1. Co3PdTe8 (C2/m): DFT-r2SCAN average DOS within approximately ±0.4 eV of the Fermi level 0.441 states/eV per atom
2. Cr₅B₃ (I4/mcm, tetragonal), +1.5% biaxial strain parallel to (001): DFT-PBEsol average DOS within approximately ±0.4 eV of the Fermi level 0.815 states/eV per atom, ΔE vs. the undeformed cell 7.668 meV per atom, mean in-plane stress (negative in compression) 9.053 GPa